Computed values

r²SCAN predicts that tetragonal Ru-Ga compound Ru3Ga (P4/mmm) has a volume of 14 Å³ per atom.
r2SCAN+rVV10 predicts that cubic Ag3(NO3)Se (P213) has a bulk modulus of 44 GPa.
r2SCAN+U predicts that monoclinic Mn2Te3O8(100) surface (C2/c) has a surface energy of 0.5 J/m².
r2SCAN+rVV10 predicts that the (100) face of orthorhombic cesium magnesium telluride (Cs2MgTe2) (Ibam) has a surface energy of 0.3 J/m².
the study of doping limits (r2SCAN+rVV10, against HSE06's band edges) gives stannite-type CuZn2GaS4 a n-type doping limit below the conduction-band bottom of 0.91 eV and a p-type doping limit above the valence-band top of 0.35 eV.
r²SCAN gives tetragonal Cu16Zn7BeGe8S32(101) surface (P-42m) a surface energy of 0.6 J/m².
r²SCAN gives the (001) surface of Y15RuO16(O2)8 (Cm) (remark: may be polar) a surface energy of 0.9 J/m².
r2SCAN+rVV10, against HSE06's band edges gives Al_i in α-arsenic monosulfide a defect's donor level, below the conduction-band bottom of 1.28 eV, a defect's acceptor level, above the valence-band top of 1.09 eV and a defect's deepest level, from the nearer band edge of 1.09 eV.
r²SCAN predicts that hexagonal Ho-Cu-Pb compound HoCuPb (P63/mmc) has a formation energy of -0.4 eV per atom.
HSE06 predicts that Ag2CdSnSeS3 (Cm) has a computed least direct gap of 1.11 eV and a computed band gap with spin-orbit coupling of 1.10 eV.
r²SCAN gives Sr2IrAl (R3m) a volume of 33 Å³ per atom.
r²SCAN predicts that monoclinic barium neodymium oxide (Ba3Nd4O9) (Cc) has a bulk modulus of 89 GPa.
HSE06 predicts that rhombohedral rubidium sodium silver phosphide (RbNa2Ag3P2) (R-3m) has a computed least direct gap of 1.15 eV.
derived from HSE06, and from the study of self-trapping (r2SCAN, with the carrier's self-interaction removed), with any spin-orbit correction gives cubic beryllium monoxide (BeO) (F-43m) a computed band gap, with any spin-orbit shift, less the depth of the self-trapped hole's level of 6.26 eV.
LDA gives tetragonal Dy-Cu-In compound DyCuIn5 (P4/mmm) a volume of 22 Å³ per atom.
r²SCAN gives D0a TaNi3(021) surface (without spin polarization) a work function of 4.8 eV.
r²SCAN gives monoclinic Ti32C24N8S (Cm) (without spin polarization) a volume of 10 Å³ per atom.
r2SCAN+rVV10 gives the (101) face of triclinic mercury cadmium iron telluride (Hg8Cd3FeTe12) (P1) (remark: may be polar) a surface energy of 0.4 J/m².
r²SCAN gives Hf24Ta24N24Cl (Fmm2) (no spin) a formation energy of -1.2 eV per atom.
r2SCAN+rVV10 predicts that monoclinic cesium aluminum sulfide (CsAlS3) (P21/c) has a bulk modulus of 17 GPa.
the study of adsorption in HSE06+D4 (starting from r2SCAN's structures) gives the (010) surface of ThCu3 (Cmcm) an adsorption energy of H by HSE06+D4 of -0.89 eV.
r²SCAN predicts that HfTiP (Pnma) has a volume of 16 Å³ per atom.
r2SCAN+U ΔSCF, scaled to measurement gives rhombohedral calcium lanthanum hafnium oxide (CaLa2HfO6) (R-3) an estimated energy of Ce³⁺'s lowest 4f-5d absorption of 3.79 eV.
r2SCANh gives monoclinic Bi16Zr7GeO40 (Cm) a volume of 13 Å³ per atom.